DFT (PBEsol) gives hexagonal-diamond Ge (under uniaxial strain of +1% in the [11-20] direction, other dimensions fixed) an average nearest-neighbor distance of 2.463 Å, a minimum distance from Ge to its nearest neighbors of 2.463 Å and a first-shell Ge bond distance (max.) of 2.477 Å.

vdW-DF-C09 predicts that a sheet of GeSe has a calculated bandgap energy of 1.17 eV.

MACE-MPA-0 (machine-learned potential) gives WMoO6 (Cmm2, no. 35) (ε_[100] = +2%, uniaxial) a mean atomic volume of 14.7 Å³ per atom.

RPBE predicts that Ni2GeSi (Pmc21, no. 26) (under +6.75% shear between [010] and [001]) has an average DOS within approximately ±0.2 eV of the Fermi level of 0.325 states/eV per atom, an energy relative to the unstrained structure of 19.94 meV per atom and a shear stress of 7.005 GPa.

PET-OMat-S+D3(BJ) (machine-learned potential) predicts that TiGeC2 (P63mc) (+0.8% biaxial strain in the (0001) plane) has a mean atomic volume of 12.7 Å³ per atom.

hybrid DFT (HSE06) predicts that CuZn2As2O8 (P-1) (+2.25% biaxial strain in the (010) plane) has a calculated bandgap energy of 3.85 eV.

DFT (PBEsol) gives LiAuF6 (R-3, no. 148) ((0001) biaxial strain, ε_∥ = +1.6%, ε_⊥ = 0) (remark: without LO-TO splitting) a top zone-centre optical mode of 613 cm⁻¹.

MACE-MPA-0 (machine-learned potential) predicts that B2 PdAl (Pm-3m, no. 221) has a polycrystalline shear modulus in the Voigt-Reuss-Hill approximation of 41.14 GPa, a Hill-averaged Young's modulus of 113.1 GPa, a C11 of 170.8 GPa, a C12 of 139.5 GPa, a C44 of 76.79 GPa and an isotropic Poisson ratio (VRH) of 0.374.

MEAM (force field) predicts that PdNi6 (R-3, no. 148) (under +1.5% shear between [1-100] and [0001]) has an energy relative to the unstrained structure of 0.562 meV per atom and a shear stress of 1.042 GPa.

DFT (PBEsol) predicts that Mn5Co4Pd (P4/m, no. 83) has a total magnetic moment per atom of 2.10 μB per atom.

MACE-MPA-0 (machine-learned potential) predicts that Hf3Ta2WN6 (P-6, no. 174) (ε_[1-100] = +3.6%, uniaxial) has a mean atomic volume of 11.8 Å³ per atom.

rigid-ion Morse (force field) gives Ba2TiSnO6 (Pmm2, no. 25) (-1.2% isotropic strain within the (100) plane) (remark: doubtful) an energy relative to the unstrained structure of 3.295 meV per atom and an average in-plane stress (tensile positive) of -3.345 GPa.

DFT (PBE) gives LaLi2In (Fm-3m, no. 225) (pressure: 1 GPa) a mean atomic volume of 22.3 Å³ per atom.

DFT (PBE) predicts that Cu3In2AlO6 (C2/m) has a lattice constant a of 11.71 Å, a b-axis length of 3.185 Å, a c of 9.515 Å, a ρ of 5.814 g/cc, an average nearest-neighbor distance of 1.920 Å and a lattice angle β of the conventional cell of 119.0 deg.

SCAN gives Mg4HfSiO8 (C2/m, no. 12) (ε_[010] = +2%, uniaxial) an energy relative to the unstrained structure of 2.243 meV per atom and a σ (uniaxial, tension positive) of 3.576 GPa.

DFT (PBEsol) predicts that Cu6ZnGe (P-6m2, no. 187) (-0.8% isotropic strain within the (0001) plane) has a mean atomic volume of 11.9 Å³ per atom.

DFT (PBEsol) predicts that a freestanding sheet of GeInSbTe4 (with the lattice vectors of GeBiSbTe4) (remark: doubtful) has a valence band maximum below the vacuum level of 5.34 eV.

PBE+D3 gives GaSb (ε_[001] = -2.4%, uniaxial) an energy relative to the unstrained structure of 2.725 meV per atom and a σ (uniaxial, tension positive) of -1.237 GPa.

DFT (PBEsol) gives ZnSiPSb (I212121, no. 24) a m_h* (harmonic average over directions) of 0.155 m0.

DFT (PBEsol) predicts that VTi2ZrN4 (P2/m) has a minimum distance from Ti to its nearest neighbors of 2.082 Å and a first-shell Ti bond distance (max.) of 2.142 Å.

BLYP predicts that Pd3Ni3Si2 (Pmmm, no. 47) has an E_f of -0.22 eV per atom.

DFT (PBE) gives α-MnS (remark: not the ground state) a Debye temperature from elastic wave velocities of 390.8 K. Experiment gives it a Debye temperature of 420 K (NaCl structure, from elastic constants, from measured elastic constants).

DFT (PBEsol) predicts that Mg2Cd3Zn3O8 (P3m1) (+2.4% uniaxial strain along [0001]) has a mean strain normal to the load axis of -0.911 %.

DFT (PBEsol) gives HfZrO4 (R-3m, no. 166) a calculated bandgap energy of 3.45 eV.

r2SCANh+D4 gives Cu2InGaO4 (C2/m) (+1% uniaxial strain along [001]) a calculated E_g^dir of 1.848 eV.

DFT (PBE) predicts that Rb2AgAsI6 (Fm-3m, no. 225) (pressure: 2 GPa) has a lattice constant a of 11.46 Å, a ρ of 4.916 g/cc, an average nearest-neighbor distance of 3.084 Å and an average distance from the Rb site to its 12 nearest neighbors of 4.053 Å.

SevenNet-l3i5 (machine-learned potential) predicts that Si2GeSn (Pmm2, no. 25) ((001) biaxial strain, ε_∥ = -2.4%, ε_⊥ = 0) has an energy relative to the unstrained structure of 15.22 meV per atom and an average in-plane stress (tensile positive) of -4.369 GPa.

PBE+D3(BJ) predicts that Ti3Se4Te2 (P-3m1) has a mean atomic volume of 21.8 Å³ per atom.

DFT (LDA) predicts that Ge2Zn2SeTe3 (P4/mmm) (on the lattice of Ge2Sn2SeTe3) (remark: doubtful) has an average DOS within approximately ±0.2 eV of the Fermi level of 0.297 states/eV per atom.

r2SCAN+rVV10 predicts that BaPb3Al2Bi2O12 (I4mm, no. 107) (remark: doubtful) has an average DOS within approximately ±0.4 eV of the Fermi level of 0.053 states/eV per atom.

DFT (LDA) gives AlGa3P4 (P-43m, no. 215) (remark: without LO-TO splitting) a top zone-centre optical mode of 437 cm⁻¹.

PET-OMat-S (machine-learned potential) gives Li2Cd2NSb (R3m, no. 160) a mean atomic volume of 19.1 Å³ per atom.